[DFT (LDA)] α-quartz SiO2 in P3221, (0001) surface, 9.1 Å film: electron affinity = 4.59 eV; vs experimental value: SiO2 (phase not stated): electron affinity 0.9 eV
[DFT-PBEsol] InAlPSb in R3m, (11-20) surface, 4.3 Å film: electron affinity = 3.75 eV